| crystal | space group | system | theory | shortest Fe–O bond length, q = 0 [Å] | displacement of Fe from the lattice site in charge state 0 [Å] | shortest Fe–O bond length, q = -1 [Å] | displacement of Fe from the lattice site in charge state -1 [Å] |
|---|---|---|---|---|---|---|---|
| YAG (YAG) | Ia-3d | iron-on-yttrium substitution (Fe(Y)) | DD-RSH-CAM | 2.08 | 0.47 | 2.19 | 0.23 |